Ba2Mg6AgAl (space group R-3m, #166); DFT-r2SCAN; volume per atom: 29.7 Å3/atom
HfTi6In (space group Amm2, #38); DFT-r2SCAN; volume per atom: 18.5 Å3/atom
Rb2Mg2O3 (space group P2_1/c, #14); DFT-r2SCAN; volume per atom: 16.1 Å3/atom
Y2TiAu3Al4 (space group P-4m2, #115); DFT-r2SCAN; volume per atom: 19.6 Å3/atom
W5Ir6Pt (space group Immm); DFT-r2SCAN; volume per atom: 14.8 Å3/atom
Zr3Ni4Bi2Sb2 (space group I-42m); DFT-r2SCAN; volume per atom: 20.7 Å3/atom
Ti5Ni6Zn (space group Immm, #71); DFT-r2SCAN; volume per atom: 13.2 Å3/atom
C-type RhP3O9; DFT-r2SCAN; volume per atom: 11.9 Å3/atom
Sr2Ir3PdGe4 (space group P-4m2, #115); DFT-r2SCAN; volume per atom: 19.0 Å3/atom
PdPtCuAl (space group F-43m, #216); DFT-r2SCAN; volume per atom: 13.7 Å3/atom
Rb3LaPu2Se6 (space group C2/m); r2SCAN+rVV10; volume per atom: 32.4 Å3/atom
VMnFe (space group P3m1, #156); DFT-r2SCAN; volume per atom: 12.5 Å3/atom